crystal, space group, system, theory, remark, result, measured
Ag2O, P4_2/mnm, -, HSE, doubtful: it includes the strain energy of another functional's geometry, formation energy 0.07 eV/atom, Ag2O (Pn-3m): formation enthalpy -30.6 kJ/mol (298 K)
EuAu, Cmcm, -1.6% biaxial strain in the (001) plane, GGA-PBEsol, -, atomic volume 25.3 Å³/atom, -
Np, Im-3m, -, BEEF-vdW, -, density of states within about 0.2 eV of the Fermi energy 3.724 states/eV per atom; mean Fermi velocity ⟨vF⟩ 2.641 10⁵ m/s; total energy with respect to the Pnma structure 416.0 meV per atom, -
Ga2Al4Sb5As, Cm, -, PET-MAD-S 1.6 (machine-learned potential), -, frequency of the lowest Γ-point optical mode (negative values denote imaginary frequencies) 48.41 cm-1, -